Computed values

| formula | symmetry | theory | result |
|---|---|---|---|
| TiPtSi2 | Pmn21 | PET-OMAD-S (machine-learned potential) | incompressibility 154 GPa |
| sodium bismuth selenide (NaBiSe2) | P3m1, trigonal | PET-MAD-S 1.6+D3(BJ) (machine-learned potential) | elastic tensor component C11 39.75 GPa; elastic tensor component C12 45.85 GPa; elastic tensor component C13 9.33 GPa; elastic tensor component C33 34.60 GPa; elastic tensor component C44 6.91 GPa; maximum zone-centre phonon frequency ω_max of the modelled cell 205.4 cm⁻¹ |